Calculated properties

r²SCAN+rVV10 predicts that the reaction Ga-O + CH3OH → Ga-OCH3 + H-O of one molecule with one Ga-O bond in InGaZnO4 (amorphous) (at one 1.91 Å bond picked for a low transition state, with the attacked Ga bonded to 5 O, and the leaving O to 2 Ga and 1 In at angles of 104° and 105° to the bond, before the molecule comes) (remark: a learned potential made the glass) has a Bader charge on Ga at the site of attack of 1.94 e and a q_Bader(leaving O) of -1.28 e.